First-principles data

According to transition-state theory on r2SCAN+rVV10, the reaction O-H* + Zr(NMe2)4 → O-Zr(NMe2)3* + HNMe2 (Zr(NMe2)4 = tetrakis(dimethylamido)zirconium) on a-Al2O3 with an OH site density of 7.2 sites/nm² (1.11 nm² cell, gas at 10 Pa) (remark: this method missed its lab check on sticking probabilities; crowded by its periodic images; includes a surface proton's move; one patch of a glass that a learned potential made; the slab has a lower form) has a log10 of the site-normalized net reaction rate in s⁻¹ at 150 °C, with competing channels neglected of 4.2, a log10 of the site-normalized net reaction rate in s⁻¹ at 250 °C, with competing channels neglected of 4.1, a log10 of the site-normalized net reaction rate in s⁻¹ at 350 °C, with competing channels neglected of 4.1 and a log10 of the site-normalized net reaction rate in s⁻¹ at 450 °C, with competing channels neglected of 4.1.

According to transition-state theory on r2SCAN+rVV10, the reaction Ru(PhEt)(Et-chd) → Ru(PhEt)* + Et-chd* (Ru(PhEt)(Et-chd) = (1-ethyl-1,4-cyclohexadiene)(ethylbenzene)ruthenium) at a full inhibitor layer of trimethoxy(propyl)silane (bound by Si(nPr)(OMe)3 → SiC5H13O2* + CH3O*; 1.7 per nm²) on bare TiN(100) surface (1.78 nm² cell, gas at 10 Pa) (remark: not checked against measurements; from a constrained structure, not a true saddle; its electronic state is in doubt; the final products' energy is unknown; with estimated vibrations) has a log10 of the site-normalized net reaction rate in s⁻¹ at 150 °C, with competing channels neglected of -44.5, a log10 of the site-normalized net reaction rate in s⁻¹ at 250 °C, with competing channels neglected of -36.3 and a log10 of the site-normalized net reaction rate in s⁻¹ at 350 °C, with competing channels neglected of -30.6.

At the transition-state theory on HSE06-D3(BJ)//r2SCAN+rVV10 level, the reaction N-H* + Hf(MeCp)2Me2 → N-Hf(MeCp)2Me* + CH4 (Hf(MeCp)2Me2 = dimethylbis(methylcyclopentadienyl)hafnium) on a-Si3N4 with an areal density of 4.3 per nm² for NH2 and 4.3 per nm² for NH (2.33 nm² cell, gas at 10 Pa) (remark: r2SCAN+rVV10 missed its lab check on sticking probabilities; its edge-sharing tetrahedra may be unusually reactive; one patch of a glass that a learned potential made; the slab has a lower form) shows a log10 of the site-normalized net reaction rate in s⁻¹ at 150 °C, with competing channels neglected of -3.3, a log10 of the site-normalized net reaction rate in s⁻¹ at 250 °C, with competing channels neglected of -3.3, a log10 of the site-normalized net reaction rate in s⁻¹ at 350 °C, with competing channels neglected of -3.3 and a log10 of the site-normalized net reaction rate in s⁻¹ at 450 °C, with competing channels neglected of -3.2.

At the transition-state theory on HSE06-D3(BJ)//r2SCAN+rVV10 level, the reaction [C2H3O2]* + Hf(MeCp)2Me2 → Me* + [C2H3O2]Hf(MeCp)2Me* (Hf(MeCp)2Me2 = dimethylbis(methylcyclopentadienyl)hafnium) at a full inhibitor layer of acetic acid (bound by AcOH + OH* → C2H3O2* + H2O; 6.7 per nm²), less one molecule per cell, on a-HfO2 with an OH site density of 6.7 sites/nm² (1.19 nm² cell, gas at 10 Pa) (remark: not checked against measurements; one patch of a glass that a learned potential made; the product can fall back, so it assumes a further step that takes 1 s; with estimated vibrations) shows a log10 of the site-normalized net reaction rate in s⁻¹ at 150 °C, with competing channels neglected of -21.6, a log10 of the site-normalized net reaction rate in s⁻¹ at 250 °C, with competing channels neglected of -20.4 and a log10 of the site-normalized net reaction rate in s⁻¹ at 350 °C, with competing channels neglected of -19.5.

At the transition-state theory on rev-vdW-DF2//r2SCAN+rVV10 level, the reaction HfCp(NMe2)3 → Hf(C5H5)(NMe2)2* + NMe2* (HfCp(NMe2)3 = (cyclopentadienyl)tris(dimethylamido)hafnium) at a full inhibitor layer of isopropanol (bound by iPrOH → C3H7O* + ½ H2; 3.8 per nm²) on pristine Ru(0001) (1.57 nm² cell, gas at 10 Pa) (remark: not checked against measurements; from a constrained structure, not a true saddle; the final products' energy is unknown; the inhibitors move aside, over an unknown barrier; with estimated vibrations) shows a log10 of the site-normalized net reaction rate in s⁻¹ at 150 °C, with competing channels neglected of -32.5, a log10 of the site-normalized net reaction rate in s⁻¹ at 250 °C, with competing channels neglected of -27.6 and a log10 of the site-normalized net reaction rate in s⁻¹ at 350 °C, with competing channels neglected of -24.3.

At the transition-state theory on r2SCAN+rVV10 level, the reaction HfCl4 → HfCl3* + Cl* on pristine Ir(111) (1.02 nm² cell, gas at 10 Pa) (remark: this method missed its lab check on sticking probabilities; the product can fall back, so it assumes a further step that takes 1 s) shows a log10 of the site-normalized net reaction rate in s⁻¹ at 150 °C, with competing channels neglected of -3.9, a log10 of the site-normalized net reaction rate in s⁻¹ at 250 °C, with competing channels neglected of -3.0, a log10 of the site-normalized net reaction rate in s⁻¹ at 350 °C, with competing channels neglected of -2.4 and a log10 of the site-normalized net reaction rate in s⁻¹ at 450 °C, with competing channels neglected of -1.9.

According to transition-state theory on HSE06-D3(BJ)//r2SCAN+rVV10, the reaction O-H* + Ru(acac)2(CO)2 → O-Ru(acac)(CO)2* + Hacac (Ru(acac)2(CO)2 = bis(acetylacetonato)dicarbonylruthenium) at a full inhibitor layer of bis(dimethylamino)dimethylsilane (bound by SiMe2(NMe2)2 + H* → SiC4H12N* + C2H7N; 2.1 per nm²), less one molecule per cell, on a-SiO2 with an OH site density of 4.1 sites/nm² (1.45 nm² cell, gas at 10 Pa) (remark: not checked against measurements; one patch of a glass that a learned potential made; the reference layer relaxed to a lower form; the slab has a lower form; with estimated vibrations) has a log10 of the site-normalized net reaction rate in s⁻¹ at 150 °C, with competing channels neglected of -10.6, a log10 of the site-normalized net reaction rate in s⁻¹ at 250 °C, with competing channels neglected of -9.2 and a log10 of the site-normalized net reaction rate in s⁻¹ at 350 °C, with competing channels neglected of -8.2.

At the transition-state theory on optB88-vdW//r2SCAN+rVV10 level, the reaction Mo(CO)6 → Mo(CO)5* + CO* at a full inhibitor layer of hexanethiol (bound by HexSH → C6H13S* + ½ H2; 6.1 per nm²) on bare W(110) (1.48 nm² cell, gas at 10 Pa) (remark: not checked against measurements; from a constrained structure, not a true saddle; other bonds change too; the final products' energy is unknown; the inhibitors move aside, over an unknown barrier; the top may be a constrained point on the way into the layer; with estimated vibrations) shows a log10 of the site-normalized net reaction rate in s⁻¹ at 150 °C, with competing channels neglected of -40.7, a log10 of the site-normalized net reaction rate in s⁻¹ at 250 °C, with competing channels neglected of -33.4 and a log10 of the site-normalized net reaction rate in s⁻¹ at 350 °C, with competing channels neglected of -28.4.

According to transition-state theory on rev-vdW-DF2//r2SCAN+rVV10, the reaction Ru(EtCp)2 → Ru(EtCp)* + EtCp* (Ru(EtCp)2 = bis(ethylcyclopentadienyl)ruthenium) at a full inhibitor layer of pyridine (bound by pyridine → C5H4N* + ½ H2; 4.6 per nm²) on pristine Mo(110) (1.54 nm² cell, gas at 10 Pa) (remark: not checked against measurements; from a constrained structure, not a true saddle; the final products' energy is unknown; with estimated vibrations) has a log10 of the site-normalized net reaction rate in s⁻¹ at 150 °C, with competing channels neglected of -73.7, a log10 of the site-normalized net reaction rate in s⁻¹ at 250 °C, with competing channels neglected of -59.9 and a log10 of the site-normalized net reaction rate in s⁻¹ at 350 °C, with competing channels neglected of -50.5.

According to transition-state theory on rev-vdW-DF2//r2SCAN+rVV10, the reaction AlHMe2 → AlMe2* + H* (AlHMe2 = hydridodimethylaluminium) on bare Cu(111) (0.88 nm² cell, gas at 10 Pa) (remark: this method missed its lab check on sticking probabilities; assumes that the H is carried off; no saddle was found) has a log10 of the site-normalized net reaction rate in s⁻¹ at 150 °C, with competing channels neglected of 4.5, a log10 of the site-normalized net reaction rate in s⁻¹ at 250 °C, with competing channels neglected of 4.5, a log10 of the site-normalized net reaction rate in s⁻¹ at 350 °C, with competing channels neglected of 4.4 and a log10 of the site-normalized net reaction rate in s⁻¹ at 450 °C, with competing channels neglected of 4.4.

According to transition-state theory on optB88-vdW//r2SCAN+rVV10, the reaction O-[C4H12NSi]* + TiCl4 → O-TiCl3* + [C4H12NSi]Cl* at a full inhibitor layer of bis(dimethylamino)dimethylsilane (bound by SiMe2(NMe2)2 + H* → SiC4H12N* + C2H7N; 2.0 per nm²), less one molecule per cell, on a-TiO2 with an OH site density of 4.1 sites/nm² (1.46 nm² cell, gas at 10 Pa) (remark: not checked against measurements; one patch of a glass that a learned potential made; the product can fall back, so it assumes a further step that takes 1 s; with estimated vibrations) has a log10 of the site-normalized net reaction rate in s⁻¹ at 150 °C, with competing channels neglected of -2.2, a log10 of the site-normalized net reaction rate in s⁻¹ at 250 °C, with competing channels neglected of -4.1 and a log10 of the site-normalized net reaction rate in s⁻¹ at 350 °C, with competing channels neglected of -5.5.

According to transition-state theory on optB88-vdW//r2SCAN+rVV10, the reaction Ru(tmm)(CO)3 → Ru(tmm)(CO)2* + CO (Ru(tmm)(CO)3 = tricarbonyl(trimethylenemethane)ruthenium) at a full inhibitor layer of (dimethylamino)trimethylsilane (bound by SiMe3(NMe2) + H* → SiC3H9* + C2H7N; 2.7 per nm²) on amorphous MoO3 with 4.1 OH/nm² (model of the native oxide on Mo) (1.46 nm² cell, gas at 10 Pa) (remark: not checked against measurements; one patch of a glass that a learned potential made; with estimated vibrations) has a log10 of the site-normalized net reaction rate in s⁻¹ at 150 °C, with competing channels neglected of -16.0, a log10 of the site-normalized net reaction rate in s⁻¹ at 250 °C, with competing channels neglected of -13.0 and a log10 of the site-normalized net reaction rate in s⁻¹ at 350 °C, with competing channels neglected of -10.9.

According to transition-state theory on optB88-vdW//r2SCAN+rVV10, the reaction aniline → NHPh* + H* (by N-H scission, opening one of the surface's Si-Ge bonds) on Si0.5Ge0.5(100), with OH on each dimer's Si and H on its Ge, on alternate sides of the row (1.22 nm² cell, gas at 10 Pa) (remark: r2SCAN+rVV10 missed its lab check on sticking probabilities; a higher saddle may lie on the way; one random arrangement of the alloy; the product can fall back, so it assumes a further step that takes 1 s) has a log10 of the site-normalized net reaction rate in s⁻¹ at 150 °C, with competing channels neglected of -3.3, a log10 of the site-normalized net reaction rate in s⁻¹ at 250 °C, with competing channels neglected of -5.0, a log10 of the site-normalized net reaction rate in s⁻¹ at 350 °C, with competing channels neglected of -6.4 and a log10 of the site-normalized net reaction rate in s⁻¹ at 450 °C, with competing channels neglected of -7.4.